According to r2SCAN+rVV10, monoclinic (H3O)Br·H2O (P2_1/c) has a hole mass (at 2° from a) of 1.0 m_e, a hole mass (at 2° from the normal to the ab plane) of 12 m_e and a hole mass (along b) of 25 m_e.

At the r²SCAN level, monoclinic Rb2Cd2O3 (P2_1/c) shows a hole mass (at 8° from the normal to the bc plane) of 0.69 m_e, a hole mass (along b) of 2.2 m_e and a hole mass (at 8° from c) of 6.2 m_e.